First-principles data

anion fragmentation (La(SiH$_3$)Cl$_2$⁻ → LaCl$_2$ + SiH$_3$⁻, gas phase) / ωB97M-V//ωB97X-D3(BJ) (remark: not checked against measurements) / dissociation energy at 0 K 2.51 eV